Task: estimate the PET-OMat-S (machine-learned potential) result for SnSi5Ge3C3 (space group Cm).
Answer: shear modulus (Hill average) 68.79 GPa, Young's modulus (Hill average) 169.4 GPa, highest zone-centre vibration of the computed cell 781.0 cm⁻¹, energy of mixing from SnSi5Ge6 and SnSi5C6 in the Cm structure 284.0 meV/atom, Poisson's ratio (Hill average) 0.231 and Vickers hardness (empirical estimate) 10.39 GPa

Q: What does SevenNet-l3i5 (machine-learned potential) give for cubic CdO8Rh4Zn (space group F-43m)?
A: The shear modulus (Hill average) is 29.23 GPa, the Young's modulus (Hill average) is 82.75 GPa, the highest zone-centre vibration of the computed cell is 601.7 cm⁻¹, the energy of mixing from ZnRh2O4 and CdRh2O4 in the Fd-3m structure is 14.7 meV/atom, the Poisson's ratio (Hill average) is 0.415 and the longitudinal speed of sound in a polycrystal is 5.384 km/s.

Task: estimate the Stillinger-Weber (force field) result for rhombohedral ordered Cd0.2Zn0.8S (space group R3m).
Answer: shear modulus (Hill average) 29.27 GPa, Young's modulus (Hill average) 78.22 GPa, elastic constant C11 121.5 GPa, elastic constant C12 56.41 GPa, elastic constant C13 58.28 GPa and elastic constant C33 126.6 GPa

Q: What does PET-OMat-S+D3(BJ) (machine-learned potential) give for trigonal BrCl2P3Zn6 (space group P31m) (remark: doubtful: the cell is unstable against strain in DFT)?
A: The shear modulus (Hill average) is 12.67 GPa, the Young's modulus (Hill average) is 34.13 GPa and the Poisson's ratio (Hill average) is 0.347.